Computed values

At the r²SCAN+rVV10 level, Mo [Im-3m] shows an elastic stiffness coefficient c33 of 505 GPa, an elastic stiffness coefficient c44 of 109 GPa and an elastic stiffness coefficient c66 of 109 GPa. When it is measured, the C44 is 110 GPa (bcc).
At the vdW-DF3-opt2 level, B2 AlFe shows an E_form of -0.35 eV atom⁻¹. Experiment gives it a formation enthalpy of -51.04 kJ/mol (298 K).